{"compound": "W2N", "space_group": "I41/amd", "method": "revTPSS", "electronic DOS in a window of about ±0.2 eV centered on the Fermi energy [states/eV per atom]": 0.570}
{"compound": "β-MgPd3", "space_group": "Pm-3m", "method": "PBEsol", "electronic DOS in a window of about ±0.2 eV centered on the Fermi energy [states/eV per atom]": 0.938}
{"compound": "NbTi₂CN₂", "space_group": "P-3m1", "system": "-4.5% isotropic strain within the (0001) plane", "method": "optB88-vdW", "remark": "doubtful: the k-mesh, or the interpolation on it, may be too coarse", "electronic DOS in a window of about ±0.2 eV centered on the Fermi energy [states/eV per atom]": 0.378}
{"compound": "ordered CdSe₀.₅Te₀.₅", "space_group": "P-6m2", "method": "PBEsol", "electronic DOS in a window of about ±0.2 eV centered on the Fermi energy [states/eV per atom]": 0.163, "mean carrier speed at the Fermi energy [10⁵ m/s]": 4.101}
{"compound": "Co2PdPtNi2", "space_group": "P3m1", "system": "-1.6% uniaxial strain along [0001]", "method": "r2SCAN+rVV10", "electronic DOS in a window of about ±0.2 eV centered on the Fermi energy [states/eV per atom]": 1.022, "spin polarization near the Fermi level [%]": -71.94, "highest spin moment of any atom [μB]": 2.086}
{"compound": "Nb₂TaC₃", "space_group": "P-6m2", "method": "LDA", "electronic DOS in a window of about ±0.2 eV centered on the Fermi energy [states/eV per atom]": 0.842}
{"compound": "ZrTi2Si2Ge", "space_group": "Cmmm", "system": "+0.75% uniaxial strain along [100]", "method": "PBE", "electronic DOS in a window of about ±0.2 eV centered on the Fermi energy [states/eV per atom]": 0.568, "energy relative to the unstrained structure [meV atom⁻¹]": 0.329, "σ (uniaxial, tension positive) [GPa]": 1.030}
{"compound": "ZnSiN2", "space_group": "P-6m2", "method": "PBE+rVV10L", "electronic DOS in a window of about ±0.2 eV centered on the Fermi energy [states/eV per atom]": 0.274, "mean carrier speed at the Fermi energy [10⁵ m/s]": 5.016}
{"compound": "Cd₂MgTeO₆", "space_group": "Fm-3m", "method": "PBEsol", "remark": "doubtful", "electronic DOS in a window of about ±0.2 eV centered on the Fermi energy [states/eV per atom]": 0.019}
{"compound": "TiHfCSi", "space_group": "R3m", "system": "+3% isotropic strain within the (0001) plane", "method": "PBE", "electronic DOS in a window of about ±0.2 eV centered on the Fermi energy [states/eV per atom]": 0.469, "mean carrier speed at the Fermi energy [10⁵ m/s]": 4.391, "energy relative to the unstrained structure [meV atom⁻¹]": 16.95, "mean biaxial stress (tension positive) [GPa]": 6.402}
{"compound": "VTiO₄", "space_group": "Cmmm", "system": "uniaxial strain ∥ [010]: -3%", "method": "PBE", "electronic DOS in a window of about ±0.2 eV centered on the Fermi energy [states/eV per atom]": 0.597, "spin polarization near the Fermi level [%]": 99.96, "highest spin moment of any atom [μB]": 0.957, "energy relative to the unstrained structure [meV atom⁻¹]": 12.45, "σ (uniaxial, tension positive) [GPa]": -11.70}
{"compound": "Co₃Ru₃Ta₂", "space_group": "Pmmm", "system": "+4.5% [010]/[100] shear strain", "method": "r2SCAN+rVV10", "electronic DOS in a window of about ±0.2 eV centered on the Fermi energy [states/eV per atom]": 0.977}